First-principles data

Ca3Bi2 in P-3m1 by r2SCAN+rVV10 -> closest Ca–Bi contact distance 3.13 Å
Ra3AlO5 in I4/mcm by DFT (r2SCAN) -> closest Al–O contact distance 1.77 Å, closest Ra–O contact distance 2.74 Å
Cs<sub>2</sub>CmBr<sub>6</sub> in P-3m1, #164 by r2SCAN+rVV10 -> Cm–Br nearest-neighbor distance 2.79 Å, closest Cs–Br contact distance 3.82 Å
EuAl<sub>2</sub>Se<sub>2</sub>S<sub>2</sub> in Cccm, #66 by r2SCAN+rVV10 -> closest Al–S contact distance 2.25 Å, closest Al–Se contact distance 2.40 Å, closest Eu–S contact distance 3.14 Å